DFT results

r2SCAN meta-GGA gives a (10-10)-oriented surface of platinum boride Pt3B2 (R-3c) (3.4 Å thick layer) a mean density of states in a window of roughly ±0.2 eV centred on EF of 0.298 states/eV per atom.